Computed values

Task: estimate the HSE06 hybrid DFT result for oxygen-site carbon (C<sub>O</sub>) in Gd2S3-type Y<sub>2</sub>O<sub>3</sub> in Pnma, #62 (crystallographic site 4c, frac. coords. [0.13, 0.25, 0.78]) (remark: further charges may be stable).
Answer: transition level above valence band (-1/-2) 3.41 eV and transition level below conduction band (-1/-2) 0.87 eV

Q: What does r2SCAN meta-GGA give for a neutral Al vacancy in Y5PdAl4 in P4/mmm (site 2h at 0.5 0.5 0.1, Al-rich)?
A: The unrelaxed formation energy is 1.31 eV and the change of net moment is 0.0 μB.

Q: What does HSE06 hybrid DFT give for a disordered solid solution of LaFe<sub>0.25</sub>V<sub>0.75</sub>O<sub>3</sub> in P2<sub>1</sub>/c, #14?
A: The calculated band gap is 1.85 eV.

Q: What does HSE06 hybrid DFT give for the (100) surface of ZnB4O7 in Cmcm (ending in O over B, from the bulk band edges)?
A: The ionization potential is 10.88 eV.

Q: What does r2SCAN with HSE06 band edges give for Ti vacancy in pre-perovskite PbTiO3 in I4/m?
A: The transition level above valence band (+2/0) is 0.59 eV, the transition level below conduction band (+2/0) is 2.92 eV, the transition level above valence band (0/-2) is 1.31 eV, the transition level below conduction band (0/-2) is 2.20 eV, the transition level above valence band (-2/-4) is 1.98 eV and the transition level below conduction band (-2/-4) is 1.53 eV.

Task: estimate the r2SCAN meta-GGA result for the titanium–hydrogen complex (Ti<sub>Al</sub>–H<sub>i</sub>) in wurtzite AlN.
Answer: transition level above valence band (+2/0) 1.67 eV, transition level above valence band (0/-1) 3.84 eV and transition level above valence band (-1/-2) 5.02 eV

Task: estimate the r2SCAN+U result for the La<sub>3</sub>WO<sub>7</sub>(12-1) surface in P2<sub>1</sub>/m, #11 (terminated by a half layer of O, with O and O beneath).
Answer: calculated gap at face 1.50 eV

Task: estimate the r2SCAN meta-GGA result for the Sc<sub>3</sub>SnC(110) surface in Pm-3m, #221 (ScSnC-terminated, with 2 Sc beneath).
Answer: work function 4.21 eV

Task: estimate the r2SCAN meta-GGA result for the (010) surface of Na3AlH6 in P21/c (ending in H over H).
Answer: filled surface states above valence top 0.32 eV, empty surface states below conduction bottom 0.29 eV and tensile surface stress averaged over directions -0.1 N/m

Task: estimate the HSE06 hybrid DFT result for a disordered solid solution of CdTe<sub>0.1</sub>Se<sub>0.9</sub> in P6<sub>3</sub>mc, #186.
Answer: calculated band gap with spin-orbit coupling 1.39 eV, calculated gap bowing 0.67 eV and bowing with spin-orbit coupling 0.80 eV

Task: estimate the DD-RSH-CAM result for interstitial H in Ga2SiS in I-42d.
Answer: transition level above valence band (+1/-1) 1.39 eV and transition level below conduction band (+1/-1) 0.73 eV

Q: What does r2SCAN meta-GGA give for Ti2Cu in I4/mmm?
A: The calculated band gap is 0.00 eV.